Computed values

| crystal | space group | theory | result | lab value |
|---|---|---|---|---|
| FeAl | P4/mmm | DFT (r2SCAN) | ρ_calc 5.45 g/cm³; formation energy with respect to competing phases 45 meV per atom; cohesive energy (E_coh) 4.33 eV per atom; electronic DOS g(E_F) 0.50 per eV per atom | FeAl (Pm-3m): density = 5.56 g/cm³ |
| HfNi3 | I4/mmm | DFT (r2SCAN) | ρ_calc 11.67 g/cm³; formation energy with respect to competing phases 44 meV per atom; cohesive energy (E_coh) 5.54 eV per atom; electronic DOS g(E_F) 0.25 per eV per atom | - |
| Sc9Pt10 | I4/m | DFT (r2SCAN) | ρ_calc 11.22 g/cm³; formation energy with respect to competing phases 59 meV per atom; cohesive energy (E_coh) 6.14 eV per atom; electronic DOS g(E_F) 0.61 per eV per atom | - |
| CsPt6Te2 | Fmmm | r2SCAN+rVV10 | ρ_calc 12.71 g/cm³; formation energy with respect to competing phases 89 meV per atom; cohesive energy (E_coh) 5.00 eV per atom; electronic DOS g(E_F) 0.41 per eV per atom | - |
| In7GaP8 | F-43m | r2SCAN+rVV10 | ρ_calc 4.70 g/cm³; formation energy with respect to competing phases 14 meV per atom; cohesive energy (E_coh) 3.48 eV per atom | - |
| Cu4NiGa3Te8 | P2 | DFT (r2SCAN) | ρ_calc 6.05 g/cm³; formation energy with respect to competing phases 134 meV per atom; cohesive energy (E_coh) 3.10 eV per atom; electronic DOS g(E_F) 0.38 per eV per atom | - |
| Ca2Ir | Fd-3m | r2SCAN+rVV10 | ρ_calc 4.75 g/cm³; formation energy with respect to competing phases 331 meV per atom; cohesive energy (E_coh) 4.01 eV per atom; electronic DOS g(E_F) 0.24 per eV per atom | - |
| AgMgAuHfO4 | Pmma | DFT (r2SCAN) | ρ_calc 8.79 g/cm³; formation energy with respect to competing phases 33 meV per atom; cohesive energy (E_coh) 5.42 eV per atom | - |
| Ru3Ta4O14 | P42/mnm | DFT (r2SCAN) | ρ_calc 8.73 g/cm³; cohesive energy (E_coh) 6.65 eV per atom; electronic DOS g(E_F) 0.226 per eV per atom | - |
| In(TeO4)(OH) | P-1 | DFT (r2SCAN) | ρ_calc 4.56 g/cm³; formation energy with respect to competing phases 147 meV per atom; cohesive energy (E_coh) 3.83 eV per atom | - |
| LaZr2N3 | Immm | DFT (PBEsol) | ρ_calc 7.03 g/cm³; formation energy with respect to competing phases 76 meV per atom; electronic DOS g(E_F) 0.29 per eV per atom | - |
| Li3Ag9Te2 | P21/m | DFT (r2SCAN) | ρ_calc 7.28 g/cm³; formation energy with respect to competing phases 51 meV per atom; cohesive energy (E_coh) 2.85 eV per atom; electronic DOS g(E_F) 0.20 per eV per atom | - |